Simulation summary

DFT (PBEsol) gives a single Co adatom on one pseudomorphic layer of Rh grown on Cu(111) (remark: the added element's arrangement is assumed) a distance to the nearest Rh atom (at the easiest hop's saddle) of 2.31 Å, a height above the clean surface's outermost atom (at the easiest hop's saddle) of 1.82 Å, a Bader charge (at the easiest hop's saddle) of 0.37 e and a magnitude of its Hirshfeld spin moment (at the easiest hop's saddle) of 2.10 μB.
DD-PBE0 on HSE06 geometries predicts that substitutional tungsten on the hafnium site next to a missing oxygen atom in m-hafnium dioxide (charge +1, spin 1/2, on the O site with 4 Hf at a mean 2.20 Å, about C1 symmetry, nucleus: Hf with 6 O at 2.00 to 2.23 Å, 3.48 Å from the atom with the most spin) (remark: hardly checked against measurements for such a metal; the isotropic part lacks core polarization) has an isotropic ¹⁷⁷Hf hyperfine coupling a of -11.1 MHz and an axial ¹⁷⁷Hf hyperfine coupling b (A∥ = a + 2b) of -0.93 MHz.
PBEsol ΔSCF on r2SCAN geometries gives Be on Ga's site in zinc-blende GaSb (space group F-43m) (charge -1, atom: Sb with 1 Be at 2.48 Å and 3 Ga at 2.65 Å, 2.5 Å from the defect) (remark: such values missed their lab check, which had only other elements; one k-point can split like atoms by about 0.3 eV) a core-level Sb 3d binding-energy shift (relative to the perfect crystal) of -0.33 eV.
transition-state theory on r2SCAN+rVV10 with PBEsol's prefactor predicts that an isolated Mo adatom at a close-packed step edge of Nb(110) (remark: this method missed its lab check on barriers; the adatom is metastable, as it's lower once it enters or rearranges the surface; the slab's magnetism may be an artefact) has a rate per path of descending the step by a hop (25 °C) of 2.3e-16 s⁻¹, a rate per path of descending the step by a hop (100 °C) of 9.5e-11 s⁻¹, a rate per path of descending the step by a hop (250 °C) of 0.00024 s⁻¹ and a rate per path of descending the step by a hop (400 °C) of 0.85 s⁻¹.
HISS predicts that interstitial H near the interface of amorphous Al2O3 on SnO(001) (4.9 Å into the amorphous Al2O3 from interface 2, bonded to 1 O at charge +1, bonded to 2 Al at charge -1, Fermi level at the VBM of SnO, against H2 molecules) (remark: one site in one model; its depth differs with its charge; not checked against measurements) has a formation energy (charge -1) of 1.44 eV.
harmonic transition-state theory on RPBE//rev-vdW-DF2 predicts that Ru(acac)2(CO)$_2$* → Ru(CH$_3$C(O)CHC(CH$_2$)O)(acac)(CO)$_2$* + H* on Ru(10$\bar{1}$5)/CO (5.9 CO per nm²) (1.69 nm² cell, acac: acetylacetonate) (remark: may be too fast, as any rise to the separated fragments isn't counted; the reactant is unbound in this method, so this means little) has a log10 of the forward rate constant in s⁻¹ (200 °C) of 0.4, a log10 of the forward rate constant in s⁻¹ (300 °C) of 2.4 and a log10 of the forward rate constant in s⁻¹ (400 °C) of 3.9.
optB86b-vdW on r2SCAN geometries predicts that Be$_\text{i}$ migration in tungsten (space group Pm$\bar{3}$n, cubic) (remark: not checked against measurements) has a solution energy at the highest saddle (against bulk Be) of 3.82 eV.
PBEsol (partly with r2SCAN force constants) + T-matrix predicts that substitutional cobalt on the indium site in bixbyite indium sesquioxide (S$_6$-symmetry In site, charge +1, N↑ − N↓ = 1) (remark: not checked against measurements; the defect's scattering is probably a little low; a charged defect's resonance can depend on the cell's size; leaves out scattering by the defect's spin or reorientation; the change in the bonds probably reaches beyond the atoms calculated; sensitive to a small gap between the defect's levels) has a lowest resonant phonon-scattering frequency (sharp or broad, from the scattering phase shifts) of 3.9 THz.
PBEsol ΔSCF on r2SCAN+rVV10 geometries predicts that a Si atom (in C3H9OSi; bonded to O and 3 C) of reacted SiMe3(OH) (split into C3H9OSi (on Zr) and H (on O)) on bare monoclinic ZrO2(-111) (coverage 0.75 per nm²) (remark: not checked against measurements; other products may be lower) has a core-level Si 2p3/2 binding-energy shift (relative to Si bonded to O and 3 C in gaseous SiMe3(OH)) of -1.07 eV.
optB88-vdW//rev-vdW-DF2 predicts that the reaction Si3H8* → SiH3SiHSiH3* + H* on Si-terminated tetragonal MoSi2(112) precovered with 3.6 (Cp) per nm² (A = 1.65 nm²) (remark: the same calculation in rev-vdW-DF2 missed its lab check on clean surfaces' barriers; the layer rearranges into a higher form than its reference, and a lower one may exist; the barrier may be too high, as the path starts above the reactants' lowest state; the search may have missed a lower arrangement of the layer) has a reverse activation barrier from the separately adsorbed products of 1.07 eV.
PBE0-D3(BJ)//ωB97X-D3(BJ) predicts that the gas-phase ion-pair formation e⁻ + LaH(iPr)2 → La(iPr)2⁺ + H⁻ + e⁻ (remark: not checked against measurements) has a thermochemical threshold energy at 0 K of 6.61 eV.
hybrid DFT (HSE06) gives a V_O–Al complex (2 Al in place of 2 Hf adjacent to the vacancy) near the HfO$_2$/InGaZnO$_4$ interface (both amorphous) (a-HfO$_2$ side of interface 1, d = 5.7 Å) (remark: one site in one model; the defect moves or rebonds away from this site; includes a wider rearrangement of the stack; involves a charge at which the stack's own anions bond to each other; this method missed its lab check) a transition level above valence band of amorphous InGaZnO4 (+4/+3) of 1.50 eV.